{"compound": "Sn-site C in free-standing 1T-SnS₂ single layer", "method": "HSE06", "remark": "a charge is only barely stable; such values missed their lab check", "charge-state transition level (−/0) referenced to the VBM [eV]": 2.52, "charge-state transition level (−/0) under the CBM [eV]": 0.00, "CTL (0/-1) w.r.t. vacuum [eV]": -4.92, "charge-state transition level (2−/−) referenced to the VBM [eV]": 3.00, "charge-state transition level (2−/−) under the CBM [eV]": -0.48, "CTL (-1/-2) w.r.t. vacuum [eV]": -4.44}
{"compound": "amorphous In-Ga-Zn oxide (In:Ga:Zn = 10:1:1)", "system": "O atom (bonded to 2 In, 1 Ga and 1 Zn; 2.92 Å from the defect) at an O vacancy holding one H (charge -1; as H on metal; the missing O was bonded to 3 In; nearest metals Ga at 1.6 Å, In at 2.1 Å, In at 2.1 Å, In at 2.2 Å and In at 3.9 Å)", "method": "r2SCAN", "remark": "such values missed their lab check; a learned potential made the glass; it may ionize in a larger cell; metals trap two of the electrons, and in HSE06 such forms are almost never as stable as charge +1", "oxygen-17 quadrupolar coupling C_Q [MHz]": 2.50, "quadrupolar asymmetry parameter ηQ": 0.34}
{"compound": "LiF(100)", "system": "reaction Li* + F* + HNMe2(g) → Li vacancy + Li(NMe2)(g) + HF(g) at a top Li atom (originally bonded to 5 F), 1.18 nm² cell", "method": "HSE06-D3(BJ)//r2SCAN+rVV10", "remark": "r2SCAN+rVV10 missed its lab check on which materials etch", "energy change of the overall reaction per etched atom [eV]": 5.89}
{"compound": "ZrO2", "space_group": "Pca21", "system": "Cu on Zr's site, with the pure elements as reservoirs", "method": "HSE06", "remark": "a hybrid suits this metal reservoir poorly; not checked against measurements", "defect formation energy at mid-gap [eV]": 9.20, "preferred defect charge q with the electron chemical potential at mid-gap [e]": -2, "E_f(q = +4, EF = E_VBM) [eV]": 8.11, "E_f(q = +3, EF = E_VBM) [eV]": 8.72, "E_f(q = +1, EF = E_VBM) [eV]": 10.73, "E_f(q = -1, EF = E_VBM) [eV]": 13.34}
{"compound": "amorphous In-Ga oxide (In:Ga = 1:5)", "system": "H atom (neighbours Ga at 1.65 Å (which has 4 O), Ga at 2.05 Å (5 O); nearest O at 2.52 and 2.62 Å) at an O vacancy holding one H (charge 0; as H on metal; the missing O was bonded to 3 Ga; nearest metals Ga at 1.8 Å, Ga at 2.0 Å, Ga at 2.7 Å, Ga at 3.1 Å and Ga at 3.4 Å)", "method": "HSE06 on r2SCAN geometries", "remark": "not checked against measurements; a learned potential made the glass; this form is never the stable one in HSE06", "one-third of the trace of the ¹H hyperfine tensor [MHz]": 5.3, "principal hyperfine parameter Aii of ¹H (smallest in magnitude) [MHz]": 4.2, "intermediate-magnitude principal value of the ¹H hyperfine tensor [MHz]": 4.6, "¹H hyperfine interaction along the principal axis of strongest coupling [MHz]": 7.0}
{"compound": "loss of one H atom from adsorbed CH₂C(CH)OH to the Ru(0001) surface, leaving CH₂C(CH)O* and H*", "method": "r2SCAN+rVV10//rev-vdW-DF2", "remark": "the same calculation in rev-vdW-DF2 missed its lab check", "reaction barrier measured from the adsorbed reactant [eV]": 0.66}
{"compound": "Si(100)-(2×1) slab fully F-capped at the dimers, one F per dimer atom", "system": "etch step (*Si)2(*SiF)Si• + C2F6(g) → (*Si)2(*SiF)SiF + CF3(CF2)(g) (the dangling bond taking F from C2F6), 1.18 nm² supercell", "method": "RPBE//r2SCAN+rVV10", "remark": "r2SCAN+rVV10 missed its lab check on barriers; its electronic state is in doubt; semilocal DFT tends to lower or remove radicals' barriers", "intrinsic barrier from the adsorbed state [eV]": 0.95, "energy of the TS referenced to the separated reactants [eV]": 1.21, "backward barrier from the adsorbed product state [eV]": 1.34, "effective activation energy Ea,eff (largest uphill climb from any state to a later one, desorption included) [eV]": 1.21}
{"compound": "gaseous SnCl(OEt)", "system": "name: chloro(ethoxo)tin", "method": "ωB97X-D3(BJ)", "Sn Hirshfeld charge [e]": 0.51, "Cl Hirshfeld charge [e]": -0.26, "Hirshfeld charge of the OEt ligand [e]": -0.26}
{"compound": "bare W(110) slab", "system": "reaction Hf(NMe2)4 → Hf(NMe2)3* + NMe2* (Hf(NMe2)4 = tetrakis(dimethylamido)hafnium) at a full inhibitor layer of pyrrole (bound by pyrrole → C4H4N* + ½ H2; 4.7 per nm²), surface cell area 1.48 nm²", "method": "r2SCAN+rVV10", "remark": "not checked against measurements; from a constrained structure, not a true saddle", "transition-state energy referenced to the reactants at infinite separation [eV]": 3.93, "transition-state energy relative to the adsorbed state [eV]": 5.05, "increase in TS energy caused by the inhibitor, relative to the uninhibited surface, each at its best site [eV]": 7.51}
{"compound": "InGaZnO4", "space_group": "P2/m", "system": "S on O's site, Ga and Zn ordered in rows, charge +1, spin 1/2, on the O site with 2 Ga and 2 Zn at a mean 2.03 Å, about Cs symmetry, nucleus: In with 6 O at 2.12 to 2.26 Å, 3.38 Å from the atom with the most spin", "method": "DD-PBE0 on HSE06 geometries", "remark": "this charge is never the stable one; the isotropic part lacks core polarization", "isotropic hyperfine coupling constant a_iso for ¹¹⁵In [MHz]": -24.3, "b(¹¹⁵In) (A∥ = a + 2b) [MHz]": -0.59}
{"compound": "ZrTe3", "space_group": "P21/m", "system": "r2SCAN structure, axes b < a < c", "method": "PBEsol", "remark": "without dispersion, so weakly bound layers or chains may lie too far apart", "mean Fermi velocity vF [×10⁵ m/s]": 5.81}
{"compound": "gaseous SiI(NMe2)3", "system": "name: tris(dimethylamino)iodosilane", "method": "PBE0-D3(BJ)//ωB97X-D3(BJ)", "remark": "not checked against measurements; the ion is at best metastable; a dipole-bound anion wouldn't show in this basis", "EA_adiab [eV]": -0.20}
{"compound": "gas-phase insertion Si(CH3)3(N(CH3)2) + SiCl2 → CH3N(CH3)Si(CH3)2SiCl2CH3", "method": "ωB97X-D3(BJ)", "d(Si–C) of the broken bond in the product [Å]": 3.64, "Mayer bond order of the broken Si-C bond in the product": 0.00, "Si-Si distance (new bond in the product) [Å]": 2.33, "Si-Si Mayer bond order (new bond in the product)": 0.87, "new Si–C bond length in the product [Å]": 1.86, "MBO of the newly formed Si–C bond in the product": 1.16}
{"compound": "corundum V2O3", "space_group": "R-3c", "lab value": "formation enthalpy -1226 kJ/mol (298 K)", "method": "RPBE//rev-vdW-DF2", "remark": "not checked against measurements; open d shells are described poorly without a U", "enthalpy of formation [eV/atom]": -2.08}
{"compound": "Cl substituting for Cu at the coincidence interface of Al-terminated θ-CuAl2(001) with O-terminated α-quartz SiO2(0001)", "system": "area per solute 1.08 nm², supercell with 3:5 surface cells, rotation angle 15°, in-plane strains in SiO₂ of 3.5% and -0.4%", "method": "r2SCAN", "remark": "not checked against measurements; an idealized interface, with no sites tried inside the SiO2; the partner has distorted; a lower structure may exist; the conductor would break within itself first; the fracture surfaces are metastable; the bare oxygen-rich face may have a lower form", "fracture-surface segregation energy of a substitutional solute relative to bulk CuAl₂, solute on the CuAl₂ side (negative if bound) [eV]": -3.20}
{"compound": "Ti₅Si₃", "space_group": "P6₃/mcm", "system": "vacancy-assisted Co migration, substituting for Ti, as a complex with a vacant Ti site", "method": "PBEsol on r2SCAN geometries", "remark": "not checked against measurements", "impurity–vacancy binding energy (positive if attractive) [eV]": 0.07}
{"compound": "baddeleyite-type HfO₂", "system": "missing O atom paired with Mg incorporated on the Hf sublattice (v(O)–Mg(Hf)), charge -2, on the O site with 4 Hf at 2.14 to 2.25 Å, atom: Mg with 6 O at 2.02 to 2.44 Å, part of the defect", "method": "r2SCAN", "remark": "the vacancy's electrons may be shared out unevenly", "Mg Bader charge q (ground state) [e]": 1.70}
{"compound": "amorphous InGaZnO_x (In/Ga/Zn molar ratio 2/1/3)", "system": "In atom (bonded to 6 O; 3.30 Å from the defect) at an O vacancy holding two H (charge 0; as two H on metals; the missing O was bonded to 1 In and 2 Zn; nearest metals Zn at 2.2 Å, In at 2.2 Å, Zn at 2.4 Å, In at 2.9 Å and Zn at 3.2 Å)", "method": "r2SCAN", "remark": "not checked against measurements; a learned potential made the glass; with the core hole its sign may differ", "initial-state contribution to the In 1s binding energy shift from the average over In atoms in the defect-free film [eV]": -0.07, "initial-state In 1s core-level shift (CLS) from the same atom's binding energy in the pristine structure [eV]": 0.03}
{"compound": "graphite cut parallel to the (0001) plane", "system": "one impact of a neutral 48 eV Ar atom, incident along the normal, on a line that passes 0.70 Å from C at the top and 0.72 Å from C at the top, slab at 0 K, at the moment of the greatest force on the projectile", "method": "PBEsol on r2SCAN geometries", "remark": "not checked against measurements; one trajectory, not a mean", "potential energy V (zero for the slab at rest with the projectile far away) [eV]": 19.84}
{"compound": "3C-SiC crystal (F-43m) with 1.5×10²¹ indium atoms per cubic centimeter incorporated on 3.12% of its carbon sites", "system": "neutral dopants arranged periodically, fixed undoped r2SCAN cell, without spin-orbit interaction", "method": "r2SCAN", "remark": "not checked against measurements", "atom-projected weight of In at the conduction band edge EC [%]": 4.8, "CB edge exchange splitting (minority spin minus majority spin) [eV]": 0.018}
{"compound": "hydroxyl-covered anatase TiO₂(001) with a terminal OH density of 4.7 × 10¹⁴ cm⁻²", "system": "O atom (in C9H21O6Ti; bonded to C and Ti; accepting an H bond from O; one of 3 alike) of the adsorbed product of the step O-Ti(OiPr)3* + O3 → O-Ti(OiPr)2(OCMe2-OOOH)* (earlier: Ti(OiPr)4 binds at O-H and loses OiPr as iPrOH), areal coverage of 0.78 per square nanometer", "method": "PBEsol ΔSCF on r2SCAN+rVV10 geometries", "remark": "not checked against measurements; the real surface's full reconstruction is left out; the product may have lower forms", "core-level O 1s binding-energy shift (relative to O bonded to C and Ti in gaseous Ti(OiPr)4) [eV]": -0.28}
{"compound": "hydrogenated amorphous silicon carbonitride (SiCN:H) with 21% H (modelled as Si46N32C26H28)", "system": "one Xe atom, at one cell's lowest site, centred 2.35 Å from the nearest atom of the undisturbed glass, closest contact Xe to H 2.47 Å", "method": "rev-vdW-DF2 on r2SCAN+rVV10 geometries", "remark": "not checked against measurements; the glass is a bond-switching model; bonds of the glass change; counted from a lower form of the glass", "energy of solution from the gas phase (negative if energetically favourable) [eV]": -0.17}
{"compound": "single W atom on freestanding monolayer 1H-MoSe₂ with an O_Se substitutional defect in the upper face", "method": "rev-vdW-DF2 on r2SCAN+rVV10 geometries", "remark": "not checked against measurements; the top is a crossing of two electronic states; a trap on the path costs more to leave; from below, a trap on the path costs more to leave; this method shows no barrier at that structure", "through-sheet diffusion barrier from below, starting at the landing site [eV]": -0.02}
{"compound": "reaction Ni(iPr-amd)2(g) + 6 SiH2Cl2(g) → NiSi2(s) + 2 CH3CH(CH3)NC(CH3)NC(CH3)CH3(g) + 4 SiHCl3(g) + 5 H2(g)", "system": "iPr-amd: N,N'-diisopropylacetamidinate", "method": "r2SCAN+rVV10//rev-vdW-DF2", "remark": "this method missed its lab check, putting depositions too far uphill", "electronic energy of reaction [eV]": -0.55, "reaction free energy at 200 °C with each gas at 1 bar [eV]": -3.40, "reaction free energy at 300 °C with each gas at 1 bar [eV]": -3.89, "reaction free energy at 400 °C with each gas at 1 bar [eV]": -4.39}